Simulation summary

Formula; Symmetry; Theory; Result
Pd6PtGe; Cmmm; DFT (r2SCAN); mean interband ε2 from 800 to 2500 nm 58
BiNb3O9; P21/m; GW (G0W0 from r2SCAN); "calculated least direct gap 3.57 eV; quasiparticle weight at valence top 0.75; quasiparticle weight at conduction bottom 0.78; calculated band gap with spin-orbit coupling 3.52 eV; calculated least direct gap with spin-orbit coupling 3.52 eV"
LiCaGa4; P-6m2; DFT (r2SCAN); resistivity times mean free path along worst axis 19.1 ×10⁻¹⁶ Ω m²
Yb3TlN; Pm-3m; DFT (r2SCAN); "plasma frequency 2.11 eV; rms Fermi velocity 1.14 ×10⁵ m/s; resistivity times mean free path 20.7 ×10⁻¹⁶ Ω m²; spin polarisation of current 28 %"
BaIr3Zn2; P6/mmm; DFT (r2SCAN); "resistivity times mean free path along worst axis 15.0 ×10⁻¹⁶ Ω m²; spin polarisation of current 21 %"
Cs2SbCl4F2; P-1; r2SCAN+rVV10; net magnetic moment 0.0 μB/atom
perovskite YRuO3; -; DFT (r2SCAN); "hole mass (along a) 1.3 m_e; hole mass (along c) 1.8 m_e; hole mass (along b) 31 m_e"
ZrCuGa; P63/mmc; DFT (r2SCAN); "colour CIELAB (L*) 77; colour CIELAB (a*) 2; colour CIELAB (b*) 3; colour CIELAB (C*) 4"
C13H18BrClO3; P21; r2SCAN+rVV10; "electrons per atom (filled shells, Br 4p) 5.1; band centre from the valence band top (filled shells, Br 4p) -0.97 eV; electrons per atom (filled shells, Cl 3p) 5.2; band centre from the valence band top (filled shells, Cl 3p) -1.47 eV"
YPt2Si; Cmcm; DFT (r2SCAN); "plasma frequency 3.71 eV; rms Fermi velocity 5.65 ×10⁵ m/s; resistivity times mean free path 21.8 ×10⁻¹⁶ Ω m²; lowest plasma frequency 2.97 eV; highest plasma frequency 4.79 eV; resistivity times mean free path along best axis 13.5 ×10⁻¹⁶ Ω m²"
BaLaInS4; P21/m; r2SCAN+rVV10; mean electron effective mass 0.60 m_e
Pd4PtCu; P2/m; DFT (r2SCAN); "Curie temperature 108 K; mean field temperature 129 K; Curie Weiss temperature 128 K; magnon bandwidth 282 meV"
Ba2Ti3O8; C2/m; DFT (r2SCAN); "field gradient Vzz (Ba) -22.7 ×10²¹ V/m²; field gradient's asymmetry (Ba) 0.31; quadrupole coupling size (Ba) 129 MHz; highest NQR line (Ba) 65.8 MHz"
DyPaMoO6; P42nm; DFT (r2SCAN); "electron mass (in the ab plane) 15 m_e; electron mass (along c) 7.9 m_e"
CeCBr; C2/m; r2SCAN+rVV10; "mean Bader charge (Ce) 1.78 e; mean Bader charge (C) -1.09 e; mean Bader charge (Br) -0.70 e"
Fr2YbAgCl6; Fm-3m; r2SCAN+rVV10; "quadrupole coupling size (Cl) 14.4 MHz; highest NQR line (Cl) 7.21 MHz"
Co2Rh9Pt; P4/mmm; DFT (r2SCAN); volume 14 Å³/atom
AgZn2Al; Pmmm; DFT (r2SCAN); "interband ε2 (3 eV) 14; interband ε2 (5 eV) 2.8"
Zr2InSb2; P4/mbm; DFT (r2SCAN); "states at the Fermi level per eV per atom of its element (Zr 4d) 0.84; states at the Fermi level per eV per atom of its element (In 5s) 0.014; states at the Fermi level per eV per atom of its element (In 5p) 0.47; states at the Fermi level per eV per atom of its element (Sb 5s) 0.012; states at the Fermi level per eV per atom of its element (Sb 5p) 0.13"
KDyP4O12; C2/c; DFT (r2SCAN); "electrons per atom (filled shells, O 2p) 5.0; band centre from the valence band top (filled shells, O 2p) -2.89 eV"
C30H36S4; P-1; r2SCAN+rVV10; calculated band gap 1.7 eV
K3NiO2; P42/mnm; DFT (r2SCAN); "mean Bader basin volume (K) 21.1 Å³; mean Bader basin volume (Ni) 26.4 Å³; mean Bader basin volume (O) 18.3 Å³"
ThAu2; P6/mmm; DFT (r2SCAN); formation energy -0.8 eV/atom
LuSc3(BO3)4; P-1; DFT (r2SCAN); "hole mass (at 8° from [011]) 1.7 m_e; hole mass (at 8° from the normal to the bc plane) 2.3 m_e; hole mass (at 13° from [01−1]) 3.5 m_e"